crystal & space group & method & average volume per atom [Å^3/atom] \\
\hline
GaZnRu$_{2}$Sc$_{4}$ & R$\bar{3}$m & r2SCAN & 17.3 \\
Sr2RuRh3Si4 & P-4m2 & r2SCAN & 18.1 \\
Ga$_{5}$CuSc & P4/mmm & r2SCAN & 16.6 \\
MoNp$_{3}$K$_{4}$O$_{12}$ & Im$\bar{3}$m & r2SCAN & 15.0 \\
ScCo4Ga3 & P4/mmm & r2SCAN & 12.5 \\
Cu$_{6}$DyO$_{8}$Cl & Fm$\bar{3}$m & r2SCAN & 12.1 \\
La2Ni3PtAs4 & P-4m2 & r2SCAN & 17.7 \\
AlCrTi$_{2}$ & P4/mmm & r2SCAN & 15.1 \\
CrCsP$_{2}$Se$_{4}$S$_{3}$ & C2 & r2SCAN+rVV10 & 26.6 \\
AlZnIrCa & Amm2 & r2SCAN & 19.6 \\
Rh2MnSb & I4/mmm & r2SCAN & 15.3 \\
Sn$_{3}$Pd$_{2}$Sr$_{2}$ & C2/m & r2SCAN & 25.3 \\
Sc2ZrCoCu2Al3 & Amm2 & r2SCAN & 16.3 \\
Ca3Fe4Ge4 & I-43m & r2SCAN & 19.0 \\
Ga$_{4}$NiCo$_{2}$ & I4/mmm & r2SCAN & 13.1 \\
In$_{9}$Pt$_{4}$La$_{11}$ & Cmmm & r2SCAN & 28.2 \\
RhCl4F6 & P2_1/c, monoclinic & r2SCAN+rVV10 & 16.7 \\
AuNb$_{4}$C$_{2}$O & P$\bar{6}$m2 & r2SCAN & 13.2 \\
Sn$_{2}$PtSr & Cmcm & r2SCAN & 26.3 \\
Na4CdGe2Se6 & C2 & r2SCAN & 24.8 \\
C$_{14}$H$_{10}$F$_{2}$N$_{2}$ & P2$_{1}$/c & r2SCAN+rVV10 & 9.5 \\
Ca$_{3}$Rb$_{4}$F$_{10}$ & I4/mmm & r2SCAN & 18.4 \\
RhCo$_{3}$Cs$_{2}$F$_{12}$ & C2/m & r2SCAN+U & 15.7 \\
YMgRh2Si2 & P-3m1 & r2SCAN & 16.8 \\